Computed values

At the DFT-r2SCAN level, a neutral vacancy on the Sc sublattice in BaSc₂HfO₆ (Pmc2₁) (40 atoms per supercell) shows a net spin moment of the cell of 3 μB and a largest spin moment on one atom of 0.777 μB.